Computed values

r2SCAN predicts that Cu2LuO4(211) (I4_1/a, no. 88) (terminated by O over LuO2, from the bulk band edges) has an E_vac − E_CBM of 5.07 eV.